Computed values

BiInO<sub>3</sub> [#33], (010) face, outermost layer O, subsurface O and O by r²SCAN → outer atoms move out from slab middle (O) -0.22 Å
monoclinic CsHO<sub>4</sub>S, (010) face, outermost layer H, subsurface half a layer of O, O and CsS by r²SCAN → outer atoms move out from slab middle (H) 0.18 Å
CaF<sub>6</sub>Sn<sub>2</sub> [#2], (010) face, outermost layer F, subsurface SnF by r²SCAN+rVV10 → outer atoms move out from slab middle (F) -0.01 Å
AlPtTi [#194], (10-10) face, outermost layer PtAl, subsurface 2 Ti by r²SCAN → outer atoms move out from slab middle (Pt) -0.14 Å, outer atoms move out from slab middle (Al) 0.05 Å